Calculated properties

CaCN<sub>2</sub>(01-12) deposited on Te(10-10) / r²SCAN+rVV10 with HSE06 band edges / hole barrier from CaCN<sub>2</sub> into Te -1.05 eV / electron barrier from Te into CaCN<sub>2</sub> 3.39 eV
AlAs(110) deposited on ScAlO<sub>3</sub>(100) / r²SCAN+rVV10 with HSE06 band edges / hole barrier from AlAs into ScAlO<sub>3</sub> 3.03 eV / electron barrier from ScAlO<sub>3</sub> into AlAs -1.53 eV
P63/mmc MoTe2(0001) on R3m InSe(0001) / r²SCAN+rVV10 with HSE06 band edges / hole barrier from MoTe<sub>2</sub> into InSe 0.524 eV / electron barrier from InSe into MoTe<sub>2</sub> 0.609 eV
Si<sub>3</sub>Ge(110) [diamond structure (100)] deposited on ZnO(11-20) / r²SCAN+rVV10 with HSE06 band edges / hole barrier from Si<sub>3</sub>Ge into ZnO 2.18 eV / electron barrier from ZnO into Si<sub>3</sub>Ge 0.487 eV
ZnF<sub>2</sub>(100) deposited on Si(100), lattice match 2 / r²SCAN+rVV10 with HSE06 band edges / hole barrier from ZnF<sub>2</sub> into Si -4.88 eV / electron barrier from Si into ZnF<sub>2</sub> 0.157 eV
P-3m1 CaCd2Sb2(0001) on P3221 SiO2(10-10) / r²SCAN+rVV10 with HSE06 band edges / hole barrier from CaCd<sub>2</sub>Sb<sub>2</sub> into SiO<sub>2</sub> 3.61 eV / electron barrier from SiO<sub>2</sub> into CaCd<sub>2</sub>Sb<sub>2</sub> -3.67 eV
tetragonal PbTiO<sub>3</sub>(100) deposited on Si(110) / r²SCAN+rVV10 with HSE06 band edges / hole barrier from PbTiO<sub>3</sub> into Si -1.89 eV / electron barrier from Si into PbTiO<sub>3</sub> -0.148 eV
Pca21 Bi2MoO6(110) on Fd-3m Si(100), fit 2 / r²SCAN+rVV10 with HSE06 band edges / hole barrier from Bi<sub>2</sub>MoO<sub>6</sub> into Si -2.30 eV / electron barrier from Si into Bi<sub>2</sub>MoO<sub>6</sub> -0.373 eV
I4/m Ga2Te5(121) on I-42d CuInSe2(110), fit 2 / r²SCAN+rVV10 with HSE06 band edges / hole barrier from Ga<sub>2</sub>Te<sub>5</sub> into CuInSe<sub>2</sub> -0.271 eV / electron barrier from CuInSe<sub>2</sub> into Ga<sub>2</sub>Te<sub>5</sub> 0.483 eV
R-3m KPrS2(10-14) on Pnma GeS(100), fit 2 / r²SCAN+rVV10 with HSE06 band edges (remark: 4f levels left out) / hole barrier from KPrS<sub>2</sub> into GeS -1.12 eV / electron barrier from GeS into KPrS<sub>2</sub> 0.266 eV
CaF<sub>2</sub>(111) deposited on HfSe<sub>2</sub>(0001) / r²SCAN+rVV10 with HSE06 band edges / hole barrier from CaF<sub>2</sub> into HfSe<sub>2</sub> -3.74 eV / electron barrier from HfSe<sub>2</sub> into CaF<sub>2</sub> 4.76 eV
R-3m TlBiS2(10-14) on Fd-3m Si(100) / r²SCAN+rVV10 with HSE06 band edges / hole barrier from TlBiS<sub>2</sub> into Si -0.0377 eV / electron barrier from Si into TlBiS<sub>2</sub> -0.757 eV
Pnma CsPbBr3(010) on F-43m InP(100) / r²SCAN+rVV10 with HSE06 band edges / hole barrier from CsPbBr<sub>3</sub> into InP 0.145 eV / electron barrier from InP into CsPbBr<sub>3</sub> 0.431 eV
BaHI(001) deposited on ZnGeP<sub>2</sub>(100) / r²SCAN+rVV10 with HSE06 band edges / hole barrier from BaHI into ZnGeP<sub>2</sub> -0.502 eV / electron barrier from ZnGeP<sub>2</sub> into BaHI 1.12 eV
CuNbO<sub>3</sub>(110) deposited on SnO<sub>2</sub>(110) / r²SCAN+rVV10 with HSE06 band edges / hole barrier from CuNbO<sub>3</sub> into SnO<sub>2</sub> 2.44 eV / electron barrier from SnO<sub>2</sub> into CuNbO<sub>3</sub> 1.83 eV
P3121 Se(10-10) on P4mm BaTiO3(110) / r²SCAN+rVV10 with HSE06 band edges / hole barrier from Se into BaTiO<sub>3</sub> 1.48 eV / electron barrier from BaTiO<sub>3</sub> into Se -0.226 eV
Cu<sub>3</sub>TaSe<sub>4</sub>(110) deposited on InP(110) / r²SCAN+rVV10 with HSE06 band edges / hole barrier from Cu<sub>3</sub>TaSe<sub>4</sub> into InP 0.186 eV / electron barrier from InP into Cu<sub>3</sub>TaSe<sub>4</sub> 1.20 eV
t-HfO<sub>2</sub>(101) deposited on RbDyS<sub>2</sub>(0001) / r²SCAN+rVV10 with HSE06 band edges (remark: 4f levels left out) / hole barrier from HfO<sub>2</sub> into RbDyS<sub>2</sub> -5.54 eV / electron barrier from RbDyS<sub>2</sub> into HfO<sub>2</sub> -2.37 eV
CaCd<sub>2</sub>As<sub>2</sub>(0001) deposited on Si(111) / r²SCAN+rVV10 with HSE06 band edges / hole barrier from CaCd<sub>2</sub>As<sub>2</sub> into Si 0.247 eV / electron barrier from Si into CaCd<sub>2</sub>As<sub>2</sub> 0.0361 eV
Cu<sub>3</sub>VSe<sub>4</sub>(100) deposited on t-HfO<sub>2</sub>(001) / r²SCAN+rVV10 with HSE06 band edges / hole barrier from Cu<sub>3</sub>VSe<sub>4</sub> into HfO<sub>2</sub> 4.48 eV / electron barrier from HfO<sub>2</sub> into Cu<sub>3</sub>VSe<sub>4</sub> -0.129 eV
Fddd Sc2Te3(001) on Pmn21 Ag3PS4(100) / r²SCAN+rVV10 with HSE06 band edges / hole barrier from Sc<sub>2</sub>Te<sub>3</sub> into Ag<sub>3</sub>PS<sub>4</sub> 2.34 eV / electron barrier from Ag<sub>3</sub>PS<sub>4</sub> into Sc<sub>2</sub>Te<sub>3</sub> 0.377 eV
SnO<sub>2</sub>(110) deposited on Ca<sub>4</sub>Bi<sub>2</sub>O(001), lattice match 2 / r²SCAN+rVV10 with HSE06 band edges / hole barrier from SnO<sub>2</sub> into Ca<sub>4</sub>Bi<sub>2</sub>O -3.89 eV / electron barrier from Ca<sub>4</sub>Bi<sub>2</sub>O into SnO<sub>2</sub> -1.96 eV
MoSe<sub>2</sub>(0001) deposited on Na<sub>2</sub>O(111) / r²SCAN+rVV10 with HSE06 band edges / hole barrier from MoSe<sub>2</sub> into Na<sub>2</sub>O -0.257 eV / electron barrier from Na<sub>2</sub>O into MoSe<sub>2</sub> -2.45 eV
Sc<sub>4</sub>C<sub>3</sub>(110) deposited on CuGaS<sub>2</sub>(110) / r²SCAN+rVV10 with HSE06 band edges / hole barrier from Sc<sub>4</sub>C<sub>3</sub> into CuGaS<sub>2</sub> 0.672 eV / electron barrier from CuGaS<sub>2</sub> into Sc<sub>4</sub>C<sub>3</sub> -0.542 eV